DFT results

Formula, Symmetry, Case, Theory, Theoretical VBM–CBM gap [eV]
ordered HfS1.25Te0.75, P3m1, -, r2SCAN+D3(BJ), 0.00
LuAlB2O6, R-3, +2.4% biaxial strain in the (0001) plane, DD-r2SCANH, 9.14
InAlO3, R3c, "under biaxial strain of -1.5% in the (0001) plane, other dimensions fixed", GW (G0W0 from r2SCAN), 4.75
Ag2HgSiSTe3, Cm, -, AM05, 0.36